{"compound": "monoclinic hafnium dioxide", "system": "Ru atom occupying a Hf lattice site (Ru_Hf)", "method": "r2SCAN", "ruthenium Bader net charge at a total defect charge of -4 [e]": 0.40}
{"compound": "dissociative electron capture by gaseous AlF2(NH2) to form the AlF2⁻ anion and neutral NH2", "method": "PBE0-D3(BJ)//ωB97X-D3(BJ)", "remark": "not checked against measurements", "0 K thermochemical limit for the reaction [eV]": 2.51}
{"compound": "the gas-phase protolysis Cu(acac)2 + HI → Cu(acac)I + Hacac", "system": "Hacac: acetylacetone (enol), acac: acetylacetonate", "method": "r²SCAN-D4//ωB97X-D3(BJ)", "remark": "the same calculation in ωB97M-V missed its lab check on activation energies", "Δ‡H at 298 K (doublet PES, referenced to separated reactants) [kJ mol⁻¹]": -12.7}
{"compound": "interstitial H in amorphous In-Zn oxide (In:Zn = 1:2)", "system": "156-atom sample no. 7", "method": "r²SCAN + transition-state theory", "remark": "a learned potential made the glass; the activation energy is too high, to judge by measurements; a lower path may be missing", "activation energy Ea for diffusion of the defect with charge +1 between 100 and 400 °C [eV]": 1.19, "log₁₀(D₀ / cm² s⁻¹) for charge state +1, 100–400 °C": -1.1}
{"compound": "amorphous InGaZnO4 of low density (5.53 g/cm³)", "system": "O atom (bonded to 4 In; 3.64 Å from the defect) at interstitial H (charge +1; as a hydroxyl; nearest metals Ga at 2.4 Å, Ga at 2.5 Å, In at 2.7 Å, Ga at 2.8 Å and In at 3.5 Å)", "method": "HSE06 on r²SCAN geometries", "remark": "such values missed their lab check; a learned potential made the glass", "C_Q (e²qQ/h) of ¹⁷O [MHz]": 1.26}
{"compound": "reaction Rh(MeCp)* + H* → Rh* + MeCpH* on Rh(111)", "system": "MeCpH: 1-methylcyclopentadiene", "method": "rev-vdW-DF2", "remark": "the saddle is only one stage's, and another may be higher; DFT didn't follow the whole path", "breaking Rh-C bond distance at the TS [Å]": 2.04, "C-H separation at the saddle point for the nascent bond [Å]": 1.46, "rigid-slab imaginary frequency at the first-order saddle point, given as a positive number [cm-1]": 848, "Bader charge on the adsorbate in the transition state (net) [e]": -0.10, "zero-point energy contribution to the forward activation barrier [eV]": -0.09}
{"compound": "a-Ta2O5 slab with 4.7 surface OH per nm²", "system": "bis(ethylcyclopentadienyl)ruthenium adsorbed on a full inhibitor layer of butylphosphonic acid (bound by BuPO3H2 + OH* → PC4H10O3* + H2O; 4.7 per nm²), less one molecule per cell,, 1.27 nm² periodic slab model", "method": "transition-state theory on r²SCAN+rVV10", "remark": "not checked against measurements; one patch of a glass that a learned potential made; the reference layer relaxed to a lower form; the slab has a lower form; with estimated vibrations", "Arrhenius Ea for molecular desorption at 250 °C [eV]": 0.63, "log10 of the pre-exponential for desorption of the adsorbed molecule without reaction, in s⁻¹, at 250 °C": 18.2, "decadic logarithm of the molecular desorption rate constant in s⁻¹ at 150 °C": 10.7, "decadic logarithm of the molecular desorption rate constant in s⁻¹ at 250 °C": 12.1, "decadic logarithm of the molecular desorption rate constant in s⁻¹ at 350 °C": 13.1}
{"compound": "single gas-phase pair of neutral V and Kr atoms", "system": "state: lowest found, ratio: interaction energy / unscreened nuclear repulsion energy", "method": "scalar-relativistic r²SCAN", "remark": "not checked against measurements", "screening function at an interatomic distance of 0.25 Å": 0.184, "screening function at an interatomic distance of 0.3 Å": 0.145, "screening function at an interatomic distance of 0.35 Å": 0.117, "screening function at an interatomic distance of 0.4 Å": 0.0915, "screening function at an interatomic distance of 0.45 Å": 0.0724, "screening function at an interatomic distance of 0.5 Å": 0.0585}
{"compound": "the reaction CH2CHCH* → CHCHCH* + H* on Hf/N-terminated HfN(100)", "method": "rev-vdW-DF2", "remark": "the program warned about an electronic state", "breaking C-H bond distance at the TS [Å]": 1.73, "rigid-slab imaginary frequency at the first-order saddle point, given as a positive number [cm-1]": 837, "Bader charge on the adsorbate in the transition state (net) [e]": -1.71, "zero-point energy contribution to the forward activation barrier [eV]": -0.15}
{"compound": "reaction Al(CH3)* → Al* + CH3* on Al/Sc-terminated Al3Sc(111) precovered with 9.5 C per nm²", "system": "periodic surface cell of 1.16 square nanometres", "method": "rev-vdW-DF2", "remark": "this method missed its lab check on clean surfaces' barriers; the layer has a lower arrangement that the search missed; the barrier may be far too high, as the path may not begin at the reactant's lowest pose; the surface itself rearranges; may include a further rebuilding of the surface; the top lies below the separated reactants or products", "transition-state energy relative to that on the clean surface, both referenced to the gas phase [eV]": -1.25}
{"compound": "bare Cu(111) surface", "system": "surface Cu atom (bonded to 9 Cu, and to Mg of the adsorbate; level with the adsorbate-free surface's top heavy atom; one of 4 alike) beside intact adsorbed MgCp2, adsorbed at an areal density of 1.14/nm²", "method": "RPBE ΔSCF on r²SCAN+rVV10 geometries", "remark": "its lab check passed, but had no case like this; partly dissociated, with a bond stretched by over 18%; at best metastable, as a reacted form is lower", "Cu 2p3/2 BE (vs. EF, one-point calibration to experiment) [eV]": 932.59, "Cu 2p3/2 core-level shift with respect to the substrate line [eV]": -0.22}
{"compound": "non-crystalline Si3N4 with 4.3 surface NH2 and 4.3 surface NH per square nanometer", "system": "reaction Ru(tmm)(CO)3 → Ru(tmm)(CO)2* + CO (Ru(tmm)(CO)3 = tricarbonyl(trimethylenemethane)ruthenium) at a full inhibitor layer of butylamine (bound by BuNH2 → C4H11N*; 1.7 per nm²), less one molecule per cell,, cell footprint 1.16 nm², gas pressure set to 10 Pa", "method": "transition-state theory on HSE06-D3(BJ)//r²SCAN+rVV10", "remark": "not checked against measurements; a lower path may exist; an unconfirmed saddle; its edge-sharing tetrahedra may be unusually reactive; one patch of a glass that a learned potential made; other bonds change too; the slab has a lower form; the top may be a constrained point on the way into the layer; with estimated vibrations", "kB T² d ln k/dT for the reaction from the adsorbed state at 250 °C [eV]": 1.62, "log10 of the forward rate constant from the adsorbed state (s⁻¹) at 250 °C": -2.3, "decadic logarithm of the reverse reaction rate constant, k in s⁻¹, at 250 °C": 3.4, "log10 of the reaction probability at 250 °C": -13.1}
{"compound": "a-InZnO (In:Zn = 1:3)", "system": "In atom (bonded to 5 O at 2.03 to 2.35 Å), sample 4, generated by quenching, no defect introduced", "method": "HSE06 on r²SCAN geometries", "remark": "such values missed their lab check, which had only other elements; a learned potential made the glass", "quadrupole coupling constant C_Q of ¹¹⁵In [MHz]": 300}
{"compound": "gas-phase dissociation SiMe2(NHSiMe3) → SiMe(NHSiMe3) + CH3", "method": "CCSD(T)//ωB97X-D3(BJ)", "remark": "not checked against measurements", "bond dissociation energy at 0 K [eV]": 2.10}
{"compound": "amorphous SiO2 with 4.1 OH per nm²", "system": "reaction MoOF4 → MoOF3* + F* at a full inhibitor layer of (dimethylamino)trimethylsilane (bound by SiMe3(NMe2) + H* → SiC3H9* + C2H7N; 2.8 per nm²), 1.45 nm² cell, gas at 10 Pa", "method": "transition-state theory on HSE06-D3(BJ)//r²SCAN+rVV10", "remark": "not checked against measurements; a product has no bond to the surface, and might desorb; an unconfirmed saddle; one patch of a glass that a learned potential made; the product can fall back, so it assumes a further step that takes 1 s; the slab has a lower form; with estimated vibrations", "log10 of net reaction events per site per second at 250 °C, disregarding competing reactions": -8.7, "log10 of net reaction events per site per second at 400 °C, disregarding competing reactions": -9.3, "log10 of net reaction events per site per second at 550 °C, disregarding competing reactions": -10.1}
{"compound": "single gas-phase pair of neutral Tc and Lu atoms", "system": "state: lowest found, energy reference: free atoms", "method": "scalar-relativistic r²SCAN", "remark": "not checked against measurements; r2SCAN's free Tc atom has a configuration that isn't the lowest in CCSD(T)", "pair interaction energy at an interatomic distance of 1.1 Å [eV]": 121.3, "pair interaction energy at an interatomic distance of 1.2 Å [eV]": 72.35, "pair interaction energy at an interatomic distance of 1.3 Å [eV]": 42.61, "pair interaction energy at an interatomic distance of 1.4 Å [eV]": 24.34, "pair interaction energy at an interatomic distance of 1.5 Å [eV]": 13.22, "pair interaction energy at an interatomic distance of 1.6 Å [eV]": 6.633}
{"compound": "ligand exchange reaction [Fe(H2O)6]³⁺ + C4H4NO2⁻ → [Fe(C4H5NO2)(OH)(H2O)4]²⁺ + H2O in water", "system": "ligand, in any protonation state: succinimidate", "method": "ωB97M-V/C-PCM//B3LYP-D4 with no outer waters", "remark": "the same calculation in ωB97M-V/SMD missed its lab check", "log10 of the complex formation constant at 25 °C": 29.7}
{"compound": "gas-phase abstraction Rh(Me-amd)(CO)2 + H → Rh(CH3NC(CH2)NCH3)(CO)2 + H2", "system": "Me-amd: N,N'-dimethylacetamidinate", "method": "transition-state theory with Eckart tunneling on PBE0-D3(BJ)//ωB97X-D3(BJ)", "remark": "not checked against measurements", "log10 k_HPL at 100 °C (k in cm³/molecule/s)": -13.9, "log10 k_HPL at 200 °C (k in cm³/molecule/s)": -13.4, "log10 k_HPL at 300 °C (k in cm³/molecule/s)": -13.0, "log10 k_HPL at 400 °C (k in cm³/molecule/s)": -12.7}
{"compound": "InI3/hydroxylated α-Al2O3(0001), bridging OH density 15.3 nm⁻²", "system": "associative (non-dissociative) adsorption at 0.73 nm⁻²", "method": "r²SCAN+rVV10", "adsorbate charge state from Bader charge analysis (net charge, electron gain negative) [e]": -0.06, "adsorption-induced vacuum level shift [eV]": 1.77}
{"compound": "clean Si(100)-p(2×2) surface with asymmetric dimers", "system": "C atom (in C4H13N2Si; bonded to 3 H and N; C-N 1.49 Å; one of 3 alike) of reacted SiH(NMe2)3 (split into C4H13N2Si (on Si) and C2H6N (on Si)), adsorbed at an areal density of 0.85/nm²", "method": "r²SCAN on r²SCAN+rVV10 geometries", "remark": "other products may be lower", "ground-state partial charge on C from Bader analysis [e]": 0.23, "Bader atomic charge q(C) in the core-hole final state, hole charge counted [e]": -0.78, "Bader electrons gained by the adsorbate upon core-hole creation (overestimates the charge transfer)": 0.31, "spread of initial-state C 1s binding-energy shifts over like sites (maximum minus minimum) [eV]": 0.31}
{"compound": "decomposition of adsorbed Si2Cl6 to adsorbed SiCl2SiCl3 and adsorbed Cl on the silicon-terminated (10-11) face of hexagonal MoSi2", "method": "RPBE//rev-vdW-DF2", "transition-state energy referenced to the vapor-phase reactant [eV]": 1.50}
{"compound": "amorphous InGaZnO_x (In/Ga/Zn molar ratio 2/1/1)", "system": "O atom (bonded to 1 In, 1 Ga and 2 Zn; 2.97 Å from the defect) at an O vacancy holding two H (charge +2; as one H on metal and a hydroxyl; the missing O was bonded to 4 In; nearest metals In at 2.0 Å, In at 2.3 Å, In at 2.4 Å, In at 2.7 Å and In at 3.6 Å)", "method": "r2SCAN", "remark": "not checked against measurements; a learned potential made the glass; without the cell's charged background, about 0.2 eV higher per unit of positive charge; with the core hole its sign may differ", "initial-state contribution to the O 1s binding energy shift from the average over O atoms in the defect-free film [eV]": -0.03, "initial-state O 1s core-level shift (CLS) from the same atom's binding energy in the pristine structure [eV]": 0.24}
{"compound": "germanium", "space_group": "Fd-3m, #227", "system": "N_Ge at the (111) intrinsic stacking fault, q = 0, incl. its charge carrier as under heavy doping, this site minus the bulk site", "method": "HSE06 on r²SCAN geometries (VASP)", "remark": "not checked against measurements; the cell has little or no gap", "site energy ΔE in a hexagonal (ABA) stacking environment, 0.4 Å from the central plane of the planar defect [eV]": -0.061, "site energy ΔE in a hexagonal (ABA) stacking environment, 2.9 Å from the central plane of the planar defect [eV]": 0.009}
{"compound": "aqueous [Ni(C2H4NO2)(H2O)4]⁺", "system": "octahedral, triplet, ligand bound by 1 O on N and 1 carbonyl O, protonated at amide N; ligand, in any protonation state: acetohydroxamate", "method": "ωB97M-V/SMD//B3LYP-D4 with no outer waters", "remark": "a structure keeps a stray imaginary mode", "partial charge on Ni from IAO population analysis [e]": 1.38, "intrinsic atomic orbital charge on the acetohydroxamate ligand [e]": -0.72, "IAO group charge averaged over the water ligands [e]": 0.09, "IAO charge on the most positive H [e]": 0.434, "atomic spin population of nickel": 1.77}
{"compound": "amorphous InGaZnO_x (In/Ga/Zn molar ratio 3/1/2)", "system": "O atom (bonded to 2 Ga and 1 Zn; 3.98 Å from the defect) at an O vacancy (charge 0; the missing O was bonded to 1 In, 1 Ga and 2 Zn; nearest metals Ga at 1.7 Å, In at 1.9 Å, Zn at 2.4 Å, Zn at 2.9 Å and Zn at 2.9 Å)", "method": "HSE06 on r²SCAN geometries", "remark": "such values missed their lab check; a learned potential made the glass; includes a lasting rearrangement of the glass", "C_Q (e²qQ/h) of ¹⁷O [MHz]": 5.75}
{"compound": "Si32P4O74 supercell representing PSG with Si/P = 8", "system": "reaction P-O + HCl → P-Cl + H-O of one molecule with one P-O bond, single 1.6 Å bond picked for low TS energy, attacked P 4-fold coordinated by O, leaving O 2-fold coordinated by P, bond angle at that O 133°", "method": "transition-state theory on r²SCAN+rVV10", "remark": "not checked against measurements; the glass is a bond-switching model; other bonds change too; the highest of 2 saddles; rough, as the saddle's unstable mode wasn't resolved; a higher saddle may lie on the way; no tunnelling or back reaction", "log₁₀(k0/s⁻¹) at 900 °C, with the zero-point term absorbed into the prefactor k0": 11.9}
{"compound": "pristine W(110)", "system": "reaction ZrCp(NMe2)3 → C11H22N3Zr* + H* (by C-H scission; ZrCp(NMe2)3 = (cyclopentadienyl)tris(dimethylamido)zirconium), cell footprint 1.13 nm², gas pressure set to 10 Pa", "method": "transition-state theory on optB88-vdW//r²SCAN+rVV10", "remark": "r2SCAN+rVV10 missed its lab check on sticking probabilities; assumes that the H is carried off; crowded by its periodic images; the adsorbed molecule has a nearly broken bond", "log10 of net reaction events per site per second at 150 °C, disregarding competing reactions": 3.9, "log10 of net reaction events per site per second at 250 °C, disregarding competing reactions": 4.1, "log10 of net reaction events per site per second at 350 °C, disregarding competing reactions": 4.1, "log10 of net reaction events per site per second at 450 °C, disregarding competing reactions": 4.1}
{"compound": "antiparallel-stacked HfSe2 bilayer in the AbC AcB configuration", "system": "out-of-plane pressure of 8 GPa, stacking labeled bottom to top, anions in uppercase", "method": "LDA", "remark": "not checked against measurements", "interlayer distance between facing atomic planes [Å]": 2.503, "electrostatic potential difference (vacuum above minus vacuum below) [mV]": 125.2, "ω_shear (rigid layers) [cm-1]": 24.8, "interlayer breathing mode frequency in the rigid-layer approximation [cm-1]": 59.1, "electrostatic potential offset Δφ of the upper layer relative to the lower (averaged over atomic positions) [mV]": 91.2}
{"compound": "reaction [Ge(OH)4] + C2H4O2 ⇌ [Ge(C2H3O2)(OH)3(H2O)] in aqueous solution", "system": "ligand, in any protonation state: acetate", "method": "ωB97M-V/C-PCM//B3LYP-D4 with no outer waters", "remark": "not checked against measurements, and ωB97M-V/SMD's mean absolute error on binding constants is 8.1 log units", "log K at 25 °C": -5.1}
{"compound": "sphalerite zinc(II) selenide", "system": "Al interstitial (Al_i)", "method": "r2SCAN", "remark": "this charge state isn't settled", "aluminum Bader net charge at a total defect charge of +3 [e]": 2.30}
{"compound": "sublimation 1/2 Sn2(OiPr)2Cl2(s) → SnC3ClH7O(g)", "system": "molecular solid, P21/c, 2 f.u. per primitive cell", "method": "rev-vdW-DF2", "remark": "this method missed its lab check on differences between like compounds; probably too high, as the crystal has no thermal expansion or disorder", "entropy change on sublimation at 298 K and 1 bar [J/(mol K)]": 224}
{"compound": "amorphous InGaZnO_x (In/Ga/Zn molar ratio 1/3/6)", "system": "Ga atom (bonded to 5 O; to 4 O without the defect; 2.49 Å from the defect) at interstitial H (charge -1; as a hydroxyl; nearest metals Zn at 2.5 Å, Ga at 2.5 Å, In at 2.6 Å, Zn at 2.6 Å and Zn at 2.9 Å)", "method": "r2SCAN", "remark": "not checked against measurements; a learned potential made the glass; metals trap two of the electrons, and in HSE06 such forms are almost never as stable as charge +1; includes a lasting rearrangement of the glass; without the cell's charged background, about 0.2 eV higher per unit of positive charge; with the core hole its sign may differ", "initial-state contribution to the Ga 1s binding energy shift from the average over Ga atoms in the defect-free film [eV]": 0.08, "initial-state Ga 1s core-level shift (CLS) from the same atom's binding energy in the pristine structure [eV]": -0.23}